Computed values

With r²SCAN, we obtain for an isolated [110] nanowire with a diameter of 0.96 nm, made of zirconium trialuminide [I4/mmm] (D023, Al18Zr6 per 24-atom repeat) (remark: not checked against measurements; magnetic here, unlike the bulk, perhaps spuriously) an excess energy over the bulk crystal (0 K) of 0.781 eV/atom and an excess energy per nominal surface area (0 K) of 1.75 J/m².